First-principles data

MoO0.143Se1.857 (R3m), disordered solid solution; r²SCAN+rVV10; mixing energy 25.6 meV/atom; interaction parameter 0.579 eV per shared site; density 6.68 g/cm³; volume above Vegard's law 2.3 %